DFT results

Task: estimate the r2SCAN+rVV10 result for WTc2H(001) surface in Immm.
Answer: workfunction 4.52 eV

Q: What does r2SCAN give for Mg2Ir3Sb(10-10) surface in P-3m1?
A: The workfunction is 4.14 eV.

Task: estimate the r2SCAN result for HfTaP2(11-28) surface in P63/mmc.
Answer: workfunction 4.17 eV

Task: estimate the PBEsol result for the (110) surface of Ba2HfNbO6 in Fm-3m.
Answer: workfunction 2.76 eV